beta-N<sub>4</sub>Si<sub>3</sub> [P6<sub>3</sub>/m, hexagonal], interstitial sodium atom, defect charge +1, conc. 1E20 cm-3, w/o free-carrier scattering, directional avg. by PBEsol (partly with r²SCAN force constants) + T-matrix and Boltzmann transport (remark: the same calculation in r2SCAN missed its lab check on dopants that give free carriers; the defect's scattering is probably a little low; this method makes the pure crystal's conductivity far too high; rough, as an atom is too loosely held to be harmonic) → k<sub>L</sub> (T = 200 K) 188 W/mK, k<sub>L</sub> (T = 400 K) 89.0 W/mK, k<sub>L</sub> (T = 600 K) 57.3 W/mK
cubic BP, interstitial arsenic atom, [defect] = 1×10²⁰ cm⁻³, q = +1, ignoring scattering from mobile carriers by r²SCAN + T-matrix and Boltzmann transport (remark: this method missed its lab check on dopants that give free carriers) → k<sub>L</sub> (T = 200 K) 161 W/mK, k<sub>L</sub> (T = 400 K) 89.1 W/mK, k<sub>L</sub> (T = 600 K) 67.3 W/mK